DFT results

r2SCAN+rVV10 predicts that glassy HfO2–Lu2O3 (90.1 mol% HfO2, 9.9 mol% Lu2O3) (remark: a learned potential made the glass) has a mean Born charge (Hf) of 4.96 e, a mean Born charge (Lu) of 3.81 e and a mean Born charge (O) of -2.48 e.
r2SCAN+rVV10 predicts that amorphous Zn40Sn39Mg21 oxide (remark: a learned potential made the glass) has a harmonic heat capacity (100 K) of 0.193 J/(g K), a harmonic heat capacity (150 K) of 0.291 J/(g K), a harmonic heat capacity (200 K) of 0.366 J/(g K), a harmonic heat capacity (250 K) of 0.422 J/(g K), a harmonic heat capacity (300 K) of 0.462 J/(g K) and a harmonic heat capacity (400 K) of 0.511 J/(g K).
r2SCAN+rVV10 gives glassy In17Ge22Te61 (at.%) (remark: a learned potential made the glass) a harmonic heat capacity (500 K) of 0.218 J/(g K) and a harmonic heat capacity (600 K) of 0.219 J/(g K).
r2SCAN+rVV10 gives glassy HfO2–Ta2O5 (81.7 mol% HfO2, 18.3 mol% Ta2O5) (remark: a learned potential made the glass; this method failed its lab check; its conductivities tend to be low) a Allen-Feldman thermal conductivity (100 K) of 0.400 W/(m K), a Allen-Feldman thermal conductivity (150 K) of 0.552 W/(m K), a Allen-Feldman thermal conductivity (200 K) of 0.670 W/(m K), a Allen-Feldman thermal conductivity (250 K) of 0.757 W/(m K), a Allen-Feldman thermal conductivity (400 K) of 0.903 W/(m K) and a Allen-Feldman thermal conductivity (500 K) of 0.949 W/(m K).
r2SCAN+rVV10 gives glassy Si0.73Al0.27O0.52N0.89 (remark: a learned potential made the glass; this method failed its lab check; its conductivities tend to be low) a Allen-Feldman thermal conductivity (100 K) of 0.493 W/(m K), a Allen-Feldman thermal conductivity (150 K) of 0.793 W/(m K), a Allen-Feldman thermal conductivity (200 K) of 1.02 W/(m K), a Allen-Feldman thermal conductivity (250 K) of 1.20 W/(m K), a Allen-Feldman thermal conductivity (400 K) of 1.50 W/(m K) and a Allen-Feldman thermal conductivity (500 K) of 1.61 W/(m K).
r2SCAN+rVV10 predicts that glassy ZrO2-HfO2 (34 mol% HfO2, balance ZrO2) (remark: a learned potential made the glass) has a mean Born charge (Hf) of 5.06 e, a mean Born charge (O) of -2.57 e and a mean Born charge (Zr) of 5.18 e.
r2SCAN+rVV10 predicts that glassy In11Ge19Se70 (at.%) (remark: a learned potential made the glass) has a density of 4.56 g/cm³.
r2SCAN+rVV10 gives glassy Si0.85Ba0.15O0.7N0.76 (remark: a learned potential made the glass) a density of 3.18 g/cm³.
r2SCAN+rVV10 predicts that glassy In2O3-SnO2 (molar ratio 50.4:49.6) (remark: a learned potential made the glass) has a harmonic heat capacity (100 K) of 0.162 J/(g K), a harmonic heat capacity (150 K) of 0.235 J/(g K), a harmonic heat capacity (200 K) of 0.292 J/(g K), a harmonic heat capacity (250 K) of 0.334 J/(g K), a harmonic heat capacity (300 K) of 0.363 J/(g K) and a harmonic heat capacity (400 K) of 0.401 J/(g K).
HSE predicts that N_{O} in glassy N40O20Si40 (remark: this method missed its lab check in oxides; a learned potential made the glass) has a standard deviation over sites of the vertical level above valence band (charge 0 to -1) of 0.21 eV and a standard deviation over sites of the vertical level above valence band (charge -1 to 0) of 0.06 eV.
r2SCAN+rVV10 predicts that glassy In2O3–SnO2–ZnO–GeO2 (34.2 mol% In2O3, 38.9 mol% SnO2, 16.1 mol% ZnO, 10.7 mol% GeO2) (remark: a learned potential made the glass) has a mean Born charge (Ge) of 3.50 e, a mean Born charge (In) of 3.30 e, a mean Born charge (O) of -2.09 e, a mean Born charge (Sn) of 4.02 e and a mean Born charge (Zn) of 2.20 e.
r2SCAN+rVV10 gives glassy HfO2–SrO–ZrO2 (70 mol% HfO2, 19 mol% SrO, 11 mol% ZrO2) (remark: a learned potential made the glass) a density of 7.83 g/cm³.